{"compound": "Ba1 Nb1 O6 Sr1 Zr1", "space_group": "F-43m", "method": "r2SCAN", "number of electrons in occupied 2p states per O atom": 5.0, "band center ε_2p − EF of occupied O states [eV]": -5.74}
{"compound": "Y3Mg2Ga", "space_group": "P-3m1", "method": "r2SCAN", "N(EF) [per eV per atom]": 0.81}
{"compound": "Mg3UN4", "space_group": "I4/mmm", "method": "r2SCAN shifted to the HSE06 gap with spin–orbit coupling", "long-wavelength refractive index": 2.48, "electronic contribution to the dielectric constant": 6.14, "index of refraction n for 589 nm light": 2.60, "Δn(λ → ∞)": 0.071, "birefringence at 589 nm": 0.047, "lowest photon energy with direct absorption coefficient α_dir ≥ 1 μm⁻¹ [eV]": 2.87}
{"compound": "In1 S2 Sb1 Se1", "space_group": "P2_1/m", "method": "r2SCAN+rVV10 shifted to the HSE06 gap", "long-wavelength refractive index": 3.14, "electronic contribution to the dielectric constant": 9.88, "index of refraction n for 589 nm light": 4.10, "Δn(λ → ∞)": 0.363, "birefringence at 589 nm": 1.269, "lowest photon energy with direct absorption coefficient α_dir ≥ 1 μm⁻¹ [eV]": 1.91}
{"compound": "H8 Li1 Na3 Zn2", "space_group": "P-3m1", "method": "r2SCAN with spin–orbit coupling", "spin splitting ΔEVB [meV]": 0.00, "valence-band spin-splitting constant [eV Å]": 0.00, "spin-orbit-induced spin splitting in the conduction band [meV]": 0.00, "spin-splitting coefficient αCB [eV Å]": 0.00}
{"compound": "Ca1 Ga2 Ru1", "space_group": "Pnma", "method": "r2SCAN", "Drude plasma energy ħΩ_p [eV]": 2.29, "Fermi velocity vF (rms) [×10⁵ m/s]": 2.77, "figure of merit ρ0λ [×10⁻¹⁶ Ω m²]": 28.0, "ωp,min [eV]": 1.83, "highest plasma frequency ωp in any direction [eV]": 2.53, "best-axis ρλ [×10⁻¹⁶ Ω m²]": 22.8}
{"compound": "Ni1 O6 Ru1 Sr2", "space_group": "I4/m", "method": "r2SCAN+U", "magnitude of CQ(Ni) [MHz]": 3.74, "highest nuclear quadrupole resonance frequency of nickel [MHz]": 1.87, "Ru-site Vzz [×10²¹ V/m²]": -1.06, "Ru quadrupolar asymmetry parameter ηQ": 0.00, "magnitude of CQ(Ru) [MHz]": 11.8, "highest nuclear quadrupole resonance frequency of ruthenium [MHz]": 3.53}
{"compound": "CsIn2I3", "space_group": "C2/c", "method": "r2SCAN+rVV10", "number of electrons in occupied 5p states per Cs atom": 6.0, "occupied Cs 5p band center relative to the valence band maximum [eV]": -8.26, "number of electrons in occupied 5s states per In atom": 1.9, "occupied In 5s band center relative to the valence band maximum [eV]": -3.03, "number of electrons in occupied 5p states per In atom": 1.0, "number of electrons in occupied 5p states per I atom": 5.4}
{"compound": "Au2 Cu1 Zr1", "space_group": "Pmmn", "method": "r2SCAN", "C11 [GPa]": 239, "C12 [GPa]": 98.0, "C13 [GPa]": 123, "C22 [GPa]": 194, "C23 [GPa]": 146, "C33 [GPa]": 230}
{"compound": "Ca2 Ni1 Rh1", "space_group": "R3m", "method": "r2SCAN+rVV10", "Ni-site Vzz [×10²¹ V/m²]": -4.06, "Ni quadrupolar asymmetry parameter ηQ": 0.00, "magnitude of CQ(Ni) [MHz]": 15.9, "highest nuclear quadrupole resonance frequency of nickel [MHz]": 7.94, "Rh-site Vzz [×10²¹ V/m²]": -0.34, "Rh quadrupolar asymmetry parameter ηQ": 0.00}
{"compound": "CuC3N3H4Cl", "space_group": "P-1", "method": "r2SCAN+rVV10", "enthalpy of formation [eV per atom]": -0.12}
{"compound": "P1 Pd1 Te1", "space_group": "Pbcn", "method": "r2SCAN+rVV10", "number of electrons in occupied 5p states per Te atom": 4.1, "occupied Te 5p band center relative to the valence band maximum [eV]": -3.02}